Calculated properties

Ru(0001) (clean surface), surface Ru atom (bonded to H and 9 Ru, and to B of the adsorbate; level with the adsorbate-free surface's top heavy atom; one of 3 alike) beside intact adsorbed BH3, areal coverage of 0.99 per square nanometer; RPBE ΔSCF on r2SCAN+rVV10 geometries (remark: its lab check passed, but had no case like this); Ru 3d5/2 XPS peak position on a Fermi-referenced binding-energy scale calibrated with one measured line: 279.79 eV; XPS chemical shift of Ru 3d5/2 from the substrate component: -0.20 eV